Computed values

r²SCAN run on calcium magnesium phosphide CaMg₂P₂ (space group P3̄m1) finished: calculated electronic band gap = 1.77 eV
HSE06 run on Cr-Ir-Rh compound Cr₄Ir₃Rh (space group I4/mmm) finished: electronic DOS in a window of about ±0.4 eV centered on the Fermi energy = 0.544 states/eV per atom, G_Hill = 204.8 GPa, Young's modulus (Voigt–Reuss–Hill average) = 510.6 GPa, highest zone-center phonon frequency of the computed cell = 242.0 1/cm, Voigt-Reuss-Hill Poisson ratio ν_VRH = 0.246, longitudinal sound speed in the polycrystalline material = 6.454 km/s
r2SCAN+SOC run on tungsten ruthenium nitride WRuN (space group C2/m) finished: atomic volume = 11.5 Å3/atom
r²SCAN run on yttrium scandium oxide Y₃ScO₆ (space group R3̄), +2% uniaxial strain along [11-20], other dimensions held (remark: without LO-TO splitting) finished: ω_max(Γ) = 618 1/cm